HSE06 predicts that tetragonal HgCdSe2 (P4/mmm, #123) has a D(E) averaged from about 0.2 eV below to about 0.2 eV above EF of 0.200 states/eV per atom and an avg. Fermi velocity vF of 6.935 10⁵ m/s.
PBEsol gives orthorhombic Si2CGe (Cmm2, #35) (uniaxial [001] strain of +2%) a D(E) averaged from about 0.4 eV below to about 0.4 eV above EF of 0.082 states/eV per atom, an energy difference ΔE with respect to the unstrained lattice of 2.620 meV/atom and a uniaxial tensile stress (negative in compression) of 3.008 GPa.
GFN1-xTB (tight binding) predicts that trigonal AlGaInP3 (P3m1, #156) has a bulk modulus of 71 GPa.
HSE06 predicts that orthorhombic ZnCs2S2 (Ibam, #72) has a calculated min. direct gap of 3.763 eV.
PBEsol gives tetragonal Nb2BaAg2O7 (I4/mmm, #139) an electron effective mass of 0.48 mₑ.
HISS gives ScMn2Ga4 (I4/mmm) a calculated energy gap of 0.0 eV.
vdW-DF-cx predicts that trigonal Ga2Ni2LaMg (P-3m1, #164) has a D(E) averaged from about 0.2 eV below to about 0.2 eV above EF of 0.621 states/eV per atom.
HSE06 predicts that tetragonal ZrMoCN (P4mm, #99) has a D(E) averaged from about 0.2 eV below to about 0.2 eV above EF of 0.355 states/eV per atom.
PBEsol predicts that BaSrMg2Zn2N4 (Amm2) has a lowest ω_opt(Γ) (< 0 if imaginary) of -215.2 cm^-1.
PBEsol gives Ca2BiInS5 (Cmc21) (at 4 GPa) a harmonic mean of the directional hole effective masses of 0.673 mₑ.
GLLB-SC predicts that trigonal HfInNaF6 (P312, #149) (remark: doubtful) has a harmonic mean of the directional hole effective masses of 2.184 mₑ.
PBEsol+D3(BJ) predicts that trigonal Al3In3P2As4 (P3m1, #156) (ε_biax = +1.5% in the (0001) plane) has an electron effective mass of 0.06 mₑ.